Calculated properties

crystal; space group; theory; remark; polycrystalline transverse sound velocity [km s⁻¹]; Debye temperature (elastic) [K]
Cs2InBr3Cl2; Cm; PET-OMat-S+D3(BJ) (machine-learned potential); -; 0.998; 98.25
Ni6CoPt; P-6m2; MACE-MPA-0 (machine-learned potential); -; 2.819; 414.9
Sn3GeSi9C; Cm; PBEsol; -; 3.518; 422.1
CoPt2Ni3; P3m1; PBEsol; -; 2.803; 404.0
AgZnHgGaS2Se2; Cm; SevenNet-0 (machine-learned potential); -; 1.599; 184.1
Sc2Pb3Ge; Pm; PBEsol; -; 1.859; 216.1
Pd3Cu2Au3; Amm2; PET-OMAD-S (machine-learned potential); -; 1.722; 236.4
TaNb3Pt5; Imm2; PET-OMat-S (machine-learned potential); -; 2.107; 276.5
Ti8Cd2CuAg; Pmm2; PBEsol; -; 2.450; 321.1
Hf2Zr2PtAu3; I4mm; r2SCAN; -; 2.129; 264.1
Sr2Pb4TeSe5; C2; PET-OMat-S (machine-learned potential); -; 1.814; 190.4
Ag3Ga2AlSeS5; P1; PET-OMat-S+D3(BJ) (machine-learned potential); -; 1.918; 231.4
Cd2Zn3Se2Te3; Cm; PBEsol; -; 1.887; 207.6
WCu5PtNi; I4mm; MACE-MPA-0 (machine-learned potential); -; 2.196; 313.7
Fe4Ru8MgInGa2; I4/mmm; MACE-MPA-0 (machine-learned potential); -; 3.103; 427.8
Cu4SiGeS6; P1; MACE-MPA-0 (machine-learned potential); -; 2.677; 339.0
Ba3MgZn5Sb6; P31m; PET-OMat-S (machine-learned potential); -; 1.766; 188.2
Co2Al3; I4/mmm; PBEsol; -; 4.005; 578.0
Nb4Ru4CN3; I4mm; r2SCAN; -; 4.143; 598.8
Hf4MnFe3; P4/mmm; r2SCAN; -; 2.605; 342.1
ScMo2Al3In; Fmm2; MACE-MPA-0 (machine-learned potential); -; 3.216; 410.4
Ti2HfIr2CoAlGa; I212121; PET-OMat-S (machine-learned potential); doubtful: it relaxed to a cell whose proportions differ from the given one's by over 8%; 1.955; 265.1
Cs4CdHgTe4; I222; MACE-MPA-0+D3(BJ) (machine-learned potential); -; 1.147; 107.6
Cd4HgS2Se3; Cm; PET-MAD-S 1.6 (machine-learned potential); -; 1.603; 178.1